Calculated properties

According to vdW-DF3-opt1, Ti3Ga5 (space group Pmmm) has a formation energy per atom of -0.47 eV per atom.